uncharged aqueous species [SbBr(OH)₂(H₂O)], seesaw geometry, singlet state / B3LYP-D4/C-PCM with 12 explicit outer waters / mean length of the Sb–Br bonds 2.898 angstrom / mean Sb–OH bond distance 2.019 angstrom / mean Sb–O(aqua) distance 2.259 angstrom / number of solute–outer water hydrogen bonds with the solute as donor 4 / no. of H-bonds accepted from outer H₂O 5